DFT results

Formula	Symmetry	Functional	Unit-cell edge length a [Å]	Length of lattice vector c [Å]
RhMnHf2	P4/mmm	r2SCAN	3.189	6.396